compound, symmetry, case, method, remark, result
a-GaZnO (Ga:Zn = 5:1), -, "Zn atom (bonded to 4 O; 3.61 Å from the defect) at an O vacancy holding one H (charge -1; as H on metal; the missing O was bonded to 3 Ga; nearest metals Ga at 1.6 Å, Ga at 2.1 Å, Ga at 2.2 Å, Zn at 3.2 Å and Ga at 3.6 Å)", HSE06 on r2SCAN geometries, such values missed their lab check; a learned potential made the glass; metals trap two of the electrons, ⁶⁷Zn NQCC (C_Q) 15.7 MHz
Os2Al3, I4/mmm, "free-standing 0.66 nm thick (110) film, 3 atomic layers, 300 K, current along [1-10], by projection on atomic spheres", DFT-r2SCAN, -, fraction of the ballistic conductance carried by layer 1 from the top (Al/Os) 38.9 %; fraction of the ballistic conductance carried by layer 2 from the top (Al/Os) 22.1 %
reactant complex of the gas-phase abstraction Rh(EtCp)(cod) + OH → Rh(cyclo[CH2CH2CHCHCH2CHCHCH])(EtCp) + H2O, -, "doublet; cod: 1,5-cyclooctadiene", r2SCAN-D4//ωB97X-D3(BJ), not checked against measurements, relative enthalpy at 298 K (vs. separated reactants) -83.2 kJ mol⁻¹
Al7BN8, Cm, "vanadium on the boron site, an ordered alloy", DD-RSH-CAM, this method missed its lab check on levels, ZPL energy for electron capture by the +1 charge state 3.98 eV; structural relaxation energy after a defect of charge +1 captures an electron 0.97 eV; mean energy of the phonons coupled to electron capture by a center of charge +1 96 meV; lower limit of the Huang-Rhys parameter for electron capture at q = +1 10.2; classical electron capture barrier for charge state +1 2.32 eV; luminescence peak if a centre of charge +1 captures an electron radiatively 3.01 eV
a-GeSe2, -, "reaction Ge-Se + H2S → Ge-SH + H-Se of one molecule with one Ge-Se bond, at one 2.38 Å bond picked for a low product, with the attacked Ge bonded to 4 Se, and the leaving Se to 2 Ge at an angle of 81° to the bond, with the molecule beside it, before it reacts", r2SCAN+rVV10, a learned potential made the glass, Ge–Se distance (attacked atom to leaving atom) 2.38 angstrom; distance of the molecule's sulfur atom from the attacked germanium atom 3.79 angstrom; S(molecule)–H(transferred) distance 1.35 angstrom; d(Se_leaving–H_transferred) 3.02 angstrom
ScN, Fm-3m, "in shear on (111) along [11-2], other stresses relaxed", DFT-r2SCAN, past the first instability in r2SCAN, ρv² of the slowest elastic wave under 10.5% shear strain 96.8 GPa; ρv² of the slowest elastic wave under 14% shear strain 77.2 GPa; ρv² of the slowest elastic wave under 21% shear strain 40.2 GPa; ρv² of the slowest elastic wave under 35% shear strain -16.3 GPa
TiSi2, Cmcm, rearranged defect that replaces one Ti with B, RPBE, not checked against measurements, "formation energy relative to the most stable B site in the extreme Ti-rich limit, where a native defect has zero formation energy 3.74 eV; formation energy relative to the most stable B site in the extreme Si-rich limit, where a native defect has zero formation energy 0.46 eV; formation energy above that of the most favorable B site, for chemical potentials at the middle of their allowed range 2.10 eV"
Ruddlesden-Popper Sr5Ti4O13 with 4 Sr replaced by Ca per 2 formula units, -, "lowest arrangement found, stress-free, space group C2221, the ideal Ruddlesden-Popper cell's axes a ≤ b", DFT (LDA), not checked against measurements, lattice parameter along the a axis 3.852 angstrom; b-axis length 3.852 angstrom; lattice parameter c 34.357 angstrom; formula-unit volume 254.85 Å^3; mean octahedron–anion–octahedron bond angle 169.9 °; largest absolute difference between a cell angle and 90° 0.3 °
amorphous HfO2 surface at a coverage of 6.7 OH per nm², -, "O atom (in C4H10AlO; bonded to C and Al, and to Hf of the surface) of the adsorbed product of the step O-H* + AlMe2(OiPr) → O-AlMe(OiPr)* + CH4, coverage 0.84 per nm²", r2SCAN on r2SCAN+rVV10 geometries, "one small patch, and a learned potential made the glass; the product may have lower forms", O Bader charge (ground state) -1.36 e; q_Bader(O) with the core hole (hole charge included) -0.79 e; adsorbate's uptake of Bader electrons in response to core ionisation (overstates the charge transfer) 0.18
Ti, P63/mmc, "free-standing 0.51 nm thick (10-10) film, 4 atomic layers, both faces Ti-terminated and cut 0.85 Å above the next layer", PBEsol on rescaled r2SCAN geometries, this method missed its lab check on elements' work functions, workfunction ϕ 3.89 eV
monoclinic P21/c Hf0.25Zr0.75O2 with 6.25% cation-site Ga doping and 1.56% of O sites vacant for charge compensation, -, "stress-free, one quasi-random Zr23Hf7Ga2O63 cell", HSE06 on r2SCAN+rVV10 geometries, not checked against measurements, theoretical band gap (counting any defect levels) 5.26 eV
clean rutile SnO2 (110) surface, -, "ordered monolayer of the thiol C7H8S (R-SH → RS* + H*, R = benzyl, H* on a surface anion), 3.11 molecules per nm², 2 per cell", rev-vdW-DF2, sensitive to the slab's thickness, mean number of adsorbate–substrate bonds 1 per molecule; mean bonding distance between sulfur in the molecule and tin in the surface 2.50 angstrom
anatase TiO2(001) hydroxylated to 4.7 terminal OH groups/nm², -, "reacted butanal (turned into C4H9O2 (with OH from the slab, on Ti)), coverage 0.78 per nm²", r2SCAN on r2SCAN+rVV10 geometries, the real surface's full reconstruction is left out; other products may be lower, change in the vacuum energy level from the adsorbate-free to the adsorbate-covered surface -0.25 eV
"amorphous multicomponent oxide with In, Ga and Zn cations in a mole ratio of 1:2:1", -, "Zn atom (bonded to 4 O; 2.49 Å from the defect) at interstitial H (charge -1; as a hydroxyl; nearest metals Zn at 2.5 Å, Zn at 2.5 Å, Ga at 2.6 Å, Ga at 2.6 Å and Ga at 2.9 Å)", DFT-r2SCAN, "not checked against measurements; a learned potential made the glass; metals trap two of the electrons, and in HSE06 such forms are almost never as stable as charge +1; includes a lasting rearrangement of the glass; without the cell's charged background, about 0.2 eV higher per unit of positive charge; with the core hole its sign may differ", Zn 1s BE shift (initial state only) vs. mean Zn BE of the defect-free film -0.50 eV; initial-state Zn 1s core-level binding energy shift relative to the same atom in the defect-free structure -0.43 eV
a-Si4O5N2, -, "reaction Si-O + HBr → Si-Br + H-O of one molecule with one Si-O bond, at one 1.61 Å bond picked as typical, with the attacked Si bonded to 3 O and 1 N, and the leaving O to 2 Si at an angle of 149° to the bond", r2SCAN+rVV10, a learned potential made the glass, zero-point energy correction to the pre-reaction complex energy (relative to the free gas and the empty glass) 0.07 eV
reaction HCl* → Cl* + H* on Ru/Si-terminated CsCl-type RuSi(110) precovered with 6.2 P per nm², -, 0.97 nm² cell, rev-vdW-DF2, not checked against measurements; the surface itself rearranges, ΔEr (each adsorbed species calculated separately) -0.49 eV
gas-phase ion-pair formation e⁻ + Sc(OH)(OiPr)2 → Sc(OiPr)2⁺ + OH⁻ + e⁻, -, -, ωB97M-V//ωB97X-D3(BJ), not checked against measurements, 0 K thermochemical limit for the reaction 9.21 eV
ordered Hf0.5Zr0.5O2, Pc, "lanthanum-hydrogen pair (La_Hf–H_i), polar orthorhombic phase, Hf and Zr in alternate (001) planes, charge +1, spin 1/2, about C1 symmetry, nucleus: Zr with 7 O at 2.01 to 2.35 Å, 2.11 Å from the atom with the most spin", PBEsol on HSE06 geometries, "a lower, rearranged state exists", quadrupole interaction constant eQV_zz/h for zirconium-91 -15.3 MHz; spin-up minus spin-down electron count in the atom's Voronoi cell -0.007 electrons
a Si dangling bond (backed by two Si and one Ge) near the interface of HfO2/SiO2 on Si0.5Ge0.5(001) strained to Si, -, "0.5 Å into the Si0.5Ge0.5 from interface 1, the upper (001) face of Si0.5Ge0.5 against SiO2, total charge +1, reaction: Si-H → bare Si + H in a nearby bond", r2SCAN + transition-state theory with a kT/h prefactor, "one path at one site in one model; a carrier stays in the bands, so the reacting atoms have another charge; the same calculation in HSE06 missed its lab check", "common logarithm of the forward rate coefficient in s⁻¹, with zero-point correction, at 125 °C -17.3; common logarithm of the forward rate coefficient in s⁻¹, with zero-point correction, at 400 °C -4.7"
β-SiC, -, "boron-phosphorus pair (B_Si–P_Si), 3C polytype, charge 0, Cs symmetry, local vibrational mode: the 3rd highest of 4, in a phonon gap", DFT-r2SCAN, "its lab check passed, but had no case like this", change in harmonic wavenumber when the defect's boron-11 atom is replaced by boron-10 6.5 cm⁻¹
OH-terminated β-Ga2O3(010) with 5.8 terminal OH/nm² plus 5.8 bridging OH/nm², -, "reaction OH* + EtOH → OEt* + H2O (surface group's replacement), 1.37 nm² cell", RPBE//r2SCAN+rVV10, not checked against measurements, "ΔE_ads before reaction (negative if bound) -0.01 eV; reaction energy from separated reactants to separated products 0.33 eV; pre-desorption reaction energy, from separated reactants to adsorbed products -0.01 eV; product desorption energy 0.34 eV"
Ir, Fm-3m, "cleavage through a sheet of Ca on Ir sites in the (111) plane, 3.91 Ca per nm² or 1 per 4 primitive cells of the plane, neutral cell, cut between atomic planes 2.22 Å apart", RPBE on rescaled r2SCAN geometries, not checked against measurements, relaxed cleavage energy (sum over both faces) 2.90 J/m^2
HF-assisted hydrolysis of the Si–O bond in the SiO2 cluster model Si(OH)2F-OSi(OH)3 in aqueous solution, -, "3 further explicit waters, etchant at 1 mol/L, an alternative to the lowest path found, associative path", PBE0-D3(BJ)/SMD//B3LYP-D4, this method missed its lab check, largest free energy barrier at 25 °C measured from the reactants or any preceding minimum 63.8 kJ mol⁻¹
Re adatom on free-standing O-doped 1H-WS2 monolayer (one upper-face S replaced by O), -, at the transition state for passing through, r2SCAN+rVV10, -, "shortest Re-W distance 2.41 angstrom; deformation energy, E_def, of the 2D sheet 7.98 eV"